Calculated properties

When a free-standing 2D crystal of Ta2S (space group P4/nmm, no. 129) (thickness 1 layer) is calculated with HSE06+D3(BJ) (remark: doubtful), the work function Φ is 3.67 eV.
When a free-standing 2D crystal of Sn3TeSe8 is calculated with HSE06 hybrid DFT, the theoretical max. energy gap near E_F is 0.878 eV and the theoretical HOMO-LUMO gap is 0.878 eV.